Within DFT (r2SCAN), the Zr-Fe-Co compound ZrFe4Co (space group #160) is found to have a magnetic moment of 1.90 μB/atom.
Within BLYP, LuCr2Si2 (lutetium chromium silicide) (space group #139) is found to have a magnetic moment of 0.00 μB/atom.